Simulation summary

## B-type CoSi2/Si (1/3 B in plane 1, doping 2 × 10²⁰ cm⁻³)
VASP (PBE) results
Fermi level's depth in the slab's own bands: 0.00 eV
log10 of the n-type contact resistivity: -8.33 Ω cm²
log10 of the p-type contact resistivity: -9.02 Ω cm²